First-principles data

[r²SCAN+rVV10] amorphous HfO2 film surface with an areal OH density of 6.7/nm², inhibitor layer of p-toluidine (bound by toluidine + OH* → C7H8N* + H2O), 1.19 nm² surface unit cell, packing density 0.8 molecules/nm² (remark: one patch of a glass that a learned potential made): A_vdW/A_surface, with A_vdW the area covered by the molecules' van der Waals spheres = 0.32, largest opening diameter = 7.4 angstrom, mean height of the topmost atoms of the molecules above the surface = 3.6 angstrom